Calculated properties

Formula, Space group, System, Theory, Computed band gap [eV]
monoclinic InGaBi2, C2/m, +2.4% biaxial strain parallel to (001), LAK, 0.0